{"compound": "HgAu2Se2", "space_group": "C2/m", "system": "197Au Mössbauer spectrum", "method": "r2SCAN+rVV10", "quadrupole splitting ΔEQ of Au [mm/s]": -5.17, "EFG Vzz (Au) [×10²¹ V/m²]": -48.6, "asymmetry parameter η of the Au EFG tensor": 0.11}
{"compound": "Ir2PdZn8", "space_group": "No. 71", "system": "Mössbauer signal from 193Ir nuclei", "method": "r²SCAN", "quadrupole splitting ΔEQ of Ir [mm/s]": 2.56, "EFG Vzz (Ir) [×10²¹ V/m²]": 15.5, "asymmetry parameter η of the Ir EFG tensor": 0.65}
{"compound": "Pd2Ag3Au", "space_group": "No. 164", "system": "Mössbauer signal from 197Au nuclei", "method": "r²SCAN", "quadrupole splitting ΔEQ of Au [mm/s]": -0.34, "EFG Vzz (Au) [×10²¹ V/m²]": -3.16, "asymmetry parameter η of the Au EFG tensor": 0.00}
{"compound": "Ni3IrGe4", "space_group": "No. 6", "system": "Mössbauer signal from 193Ir nuclei", "method": "r²SCAN", "quadrupole splitting ΔEQ of Ir [mm/s]": 2.03, "EFG Vzz (Ir) [×10²¹ V/m²]": 12.8, "asymmetry parameter η of the Ir EFG tensor": 0.45}
{"compound": "V2Au", "space_group": "No. 12", "system": "Mössbauer signal from 197Au nuclei", "method": "r²SCAN", "quadrupole splitting ΔEQ of Au [mm/s]": 1.94, "EFG Vzz (Au) [×10²¹ V/m²]": 17.5, "asymmetry parameter η of the Au EFG tensor": 0.53}
{"compound": "Ba2AuSb2", "space_group": "C2/m", "system": "197Au Mössbauer spectrum", "method": "r2SCAN+rVV10", "quadrupole splitting ΔEQ of Au [mm/s]": 4.18, "EFG Vzz (Au) [×10²¹ V/m²]": 39.0, "asymmetry parameter η of the Au EFG tensor": 0.27}
{"compound": "BaAgAuZn", "space_group": "No. 160", "system": "Mössbauer signal from 197Au nuclei", "method": "r²SCAN", "quadrupole splitting ΔEQ of Au [mm/s]": 2.82, "EFG Vzz (Au) [×10²¹ V/m²]": 26.6, "asymmetry parameter η of the Au EFG tensor": 0.00}
{"compound": "La2Rh4IrB4", "space_group": "No. 69", "system": "Mössbauer signal from 193Ir nuclei", "method": "r²SCAN", "quadrupole splitting ΔEQ of Ir [mm/s]": 3.51, "EFG Vzz (Ir) [×10²¹ V/m²]": 20.2, "asymmetry parameter η of the Ir EFG tensor": 0.91}
{"compound": "Ru4Ir3", "space_group": "No. 176", "system": "Mössbauer signal from 193Ir nuclei", "method": "r²SCAN", "quadrupole splitting ΔEQ of Ir [mm/s]": 0.16, "EFG Vzz (Ir) [×10²¹ V/m²]": 0.97, "asymmetry parameter η of the Ir EFG tensor": 0.66}
{"compound": "V6AuAs", "space_group": "No. 200", "system": "Mössbauer signal from 197Au nuclei", "method": "r²SCAN", "quadrupole splitting ΔEQ of Au [mm/s]": 0.50, "EFG Vzz (Au) [×10²¹ V/m²]": 4.69, "asymmetry parameter η of the Au EFG tensor": 0.00}
{"compound": "Ti2V2Ir", "space_group": "No. 139", "system": "Mössbauer signal from 193Ir nuclei", "method": "r²SCAN", "quadrupole splitting ΔEQ of Ir [mm/s]": -2.98, "EFG Vzz (Ir) [×10²¹ V/m²]": -19.3, "asymmetry parameter η of the Ir EFG tensor": 0.08}
{"compound": "La3Ir2Si4", "space_group": "No. 12", "system": "Mössbauer signal from 193Ir nuclei", "method": "r²SCAN", "quadrupole splitting ΔEQ of Ir [mm/s]": 2.14, "EFG Vzz (Ir) [×10²¹ V/m²]": 13.0, "asymmetry parameter η of the Ir EFG tensor": 0.64}
{"compound": "Cs5PtAu2", "space_group": "No. 55", "system": "Mössbauer signal from 197Au nuclei", "method": "r²SCAN", "quadrupole splitting ΔEQ of Au [mm/s]": 0.22, "EFG Vzz (Au) [×10²¹ V/m²]": 1.96, "asymmetry parameter η of the Au EFG tensor": 0.53}
{"compound": "CaIr4Si3", "space_group": "P4/mmm", "system": "193Ir Mössbauer spectrum", "method": "r²SCAN", "quadrupole splitting ΔEQ of Ir [mm/s]": 1.13, "EFG Vzz (Ir) [×10²¹ V/m²]": 7.32, "asymmetry parameter η of the Ir EFG tensor": 0.00}
{"compound": "Ca3Au2Al9", "space_group": "Immm", "system": "197Au Mössbauer spectrum", "method": "r²SCAN", "quadrupole splitting ΔEQ of Au [mm/s]": -0.92, "EFG Vzz (Au) [×10²¹ V/m²]": -8.01, "asymmetry parameter η of the Au EFG tensor": 0.69}
{"compound": "Mg2Ir", "space_group": "No. 140", "system": "Mössbauer signal from 193Ir nuclei", "method": "r²SCAN", "quadrupole splitting ΔEQ of Ir [mm/s]": -7.20, "EFG Vzz (Ir) [×10²¹ V/m²]": -46.7, "asymmetry parameter η of the Ir EFG tensor": 0.00}
{"compound": "Er7IrI12", "space_group": "No. 148", "system": "Mössbauer signal from 193Ir nuclei", "method": "r2SCAN+rVV10", "quadrupole splitting ΔEQ of Ir [mm/s]": -0.77, "EFG Vzz (Ir) [×10²¹ V/m²]": -5.02, "asymmetry parameter η of the Ir EFG tensor": 0.00}
{"compound": "LaYIr2B2N2", "space_group": "No. 99", "system": "Mössbauer signal from 193Ir nuclei", "method": "r²SCAN", "quadrupole splitting ΔEQ of Ir [mm/s]": 7.65, "EFG Vzz (Ir) [×10²¹ V/m²]": 49.5, "asymmetry parameter η of the Ir EFG tensor": 0.08}
{"compound": "PtAu2Sn2Sb2", "space_group": "C2/m", "system": "197Au Mössbauer spectrum", "method": "r²SCAN", "quadrupole splitting ΔEQ of Au [mm/s]": 0.60, "EFG Vzz (Au) [×10²¹ V/m²]": 5.50, "asymmetry parameter η of the Au EFG tensor": 0.42}
{"compound": "Au2S", "space_group": "No. 129", "system": "Mössbauer signal from 197Au nuclei", "method": "r2SCAN+rVV10", "quadrupole splitting ΔEQ of Au [mm/s]": -3.49, "EFG Vzz (Au) [×10²¹ V/m²]": -30.4, "asymmetry parameter η of the Au EFG tensor": 0.71}
{"compound": "Ti6IrSn", "space_group": "No. 38", "system": "Mössbauer signal from 193Ir nuclei", "method": "r²SCAN", "quadrupole splitting ΔEQ of Ir [mm/s]": -1.39, "EFG Vzz (Ir) [×10²¹ V/m²]": -8.07, "asymmetry parameter η of the Ir EFG tensor": 0.87}
{"compound": "YCuAuSi2", "space_group": "No. 119", "system": "Mössbauer signal from 197Au nuclei", "method": "r²SCAN", "quadrupole splitting ΔEQ of Au [mm/s]": -1.14, "EFG Vzz (Au) [×10²¹ V/m²]": -10.8, "asymmetry parameter η of the Au EFG tensor": 0.00}
{"compound": "Y3Mg3IrPdCu", "space_group": "No. 174", "system": "Mössbauer signal from 193Ir nuclei", "method": "r²SCAN", "quadrupole splitting ΔEQ of Ir [mm/s]": 3.66, "EFG Vzz (Ir) [×10²¹ V/m²]": 23.7, "asymmetry parameter η of the Ir EFG tensor": 0.00}
{"compound": "AgAuSn2Te4", "space_group": "P2/m", "system": "197Au Mössbauer spectrum", "method": "r2SCAN+rVV10", "quadrupole splitting ΔEQ of Au [mm/s]": 0.21, "EFG Vzz (Au) [×10²¹ V/m²]": 1.97, "asymmetry parameter η of the Au EFG tensor": 0.35}